First-principles data

r²SCAN + Landauer transport run on Σ = 11 (332) symmetrical [1-10] tilt boundary in f.c.c. copper (remark: this method missed its lab check) finished: areal resistance = 0.185 fΩ m², average electron reflection coefficient = 17.2 %, area-normalized Landauer conductance = 0.9300 ×10¹⁵ S/m²
LAK + Landauer transport run on bcc Mo(110)/C/bcc Mo(110) junction with 7.1 C atoms per nm², listed in order from bottom to top, close-packed rows aligned in plane (remark: the same calculation in r2SCAN missed its lab check on sharp joins of pure metals; an idealized interface) finished: areal resistance = 0.886 fΩ m², average electron reflection coefficient = 49.7 %, area-normalized Landauer conductance = 0.5614 ×10¹⁵ S/m²
r²SCAN + Landauer transport run on metal-to-metal interface of fcc Ir(111) with an interfacial S dose of 3.5 × 10¹⁴ at/cm², layers from bottom to top, close-packed rows in parallel, the two leads related by a twin (remark: this method missed its lab check on sharp joins of pure metals; an idealized interface) finished: areal resistance = 0.493 fΩ m², average electron reflection coefficient = 48.3 %, area-normalized Landauer conductance = 0.9798 ×10¹⁵ S/m²
PBEsol + SOC + Landauer transport run on Σ11 (7 7 10)/(1 1 14)[1-10] asymmetric tilt grain boundary in bcc Ta (remark: the same calculation in r2SCAN missed its lab check; a lower structure may exist; may depend on the cell's size) finished: areal resistance = 0.782 fΩ m², mean probability of electron backscattering into the (7 7 10) grain for incidence from that grain = 57.6 %, mean probability of electron backscattering into the (1 1 14) grain for incidence from that grain = 58.7 %, area-normalized Landauer conductance = 0.7445 ×10¹⁵ S/m²
LAK + Landauer transport run on Σ33 (714)[11-2] symmetric tilt grain boundary in fcc Rh (remark: the same calculation in r2SCAN missed its lab check; the boundary changed form in its last relaxation) finished: areal resistance = 0.343 fΩ m², average electron reflection coefficient = 44.8 %, area-normalized Landauer conductance = 1.307 ×10¹⁵ S/m²
LAK + Landauer transport run on F-intercalated hcp Ru(0001) / hcp Ru(0001) junction at 7 F atoms per nm², listed in order from bottom to top, close-packed rows aligned in plane (remark: the same calculation in r2SCAN missed its lab check on sharp joins of pure metals; an idealized interface) finished: areal resistance = 0.670 fΩ m², average electron reflection coefficient = 53.3 %, area-normalized Landauer conductance = 0.7966 ×10¹⁵ S/m²
r²SCAN + Landauer transport run on Σ39 (752)[-111] symmetric tilt grain boundary in CsCl-type RhAl (remark: this method missed its lab check on pure metals' clean boundaries) finished: areal resistance = 4.84 fΩ m², average electron reflection coefficient = 67.2 %, area-normalized Landauer conductance = 0.1387 ×10¹⁵ S/m²
PBEsol + SOC + Landauer transport run on the Σ57 (774)[1-10] symmetric tilt grain boundary in bcc W (remark: the same calculation in r2SCAN missed its lab check) finished: areal resistance = 1.62 fΩ m², average electron reflection coefficient = 55.9 %, area-normalized Landauer conductance = 0.3457 ×10¹⁵ S/m²
r²SCAN + Landauer transport run on hcp Ru(0001) / Pnma Rh2Si(010) junction, stacking from bottom to top, 12:2 coincidence cell, strain ≤ 2.4%, close-packed rows rotated by 3° from one crystal to the next (remark: this method missed its lab check on sharp joins of pure metals; an idealized interface) finished: areal resistance = 2.00 fΩ m², mean electron reflection probability for incidence from the lower Ru = 81.9 %, mean interface reflection probability for electrons from the upper Rh2Si = 38.1 %, area-normalized Landauer conductance = 0.3001 ×10¹⁵ S/m²
PBEsol + Landauer transport run on Σ19 (116)[1-10] symmetric tilt grain boundary in CsCl-type NiAl (remark: the same calculation in r2SCAN missed its lab check on pure metals' clean boundaries) finished: areal resistance = 0.527 fΩ m², average electron reflection coefficient = 34.4 %, area-normalized Landauer conductance = 0.6525 ×10¹⁵ S/m²
LAK + Landauer transport run on the CsCl-type IrAl(110) / 7.9 O atoms per nm² / CsCl-type IrAl(110) junction, listed from the bottom up, close-packed rows parallel (remark: the same calculation in r2SCAN missed its lab check on sharp joins of pure metals; an idealized interface; a lower structure may exist) finished: areal resistance = 12.7 fΩ m², average electron reflection coefficient = 78.2 %, area-normalized Landauer conductance = 0.06160 ×10¹⁵ S/m²
PBEsol + Landauer transport run on (102)[010] symmetric tilt GB in C11b-structure MoSi2 (remark: the same calculation in r2SCAN missed its lab check on pure metals' clean boundaries; a lower structure may exist; sensitive to the cell, as the crystal has few channels) finished: areal resistance = 12.8 fΩ m², average electron reflection coefficient = 66.1 %, area-normalized Landauer conductance = 0.05159 ×10¹⁵ S/m²